With HSE, we obtain for the P–Sb complex (P_Ge–Sb_Si) in zinc-blende GeSi (an ordered alloy, charge +1, spin 1/2, about C3v symmetry, nucleus: Sb with 3 Ge at 2.61 Å and 1 P at 2.76 Å, part of the defect, 2.76 Å from the atom with the most spin) an e²qQ/h for ¹²¹Sb of -128 MHz, a quadrupolar asymmetry parameter η_Q of 0.00, an integrated spin magnetization in the atom's Voronoi volume of 0.226 electrons, a s contribution to the site's PAW-sphere spin magnetisation of 0.069 electrons, a l = 1 component of the spin population in the atom's PAW sphere of 0.093 electrons and an integrated d spin density inside the atomic PAW sphere of 0.002 electrons.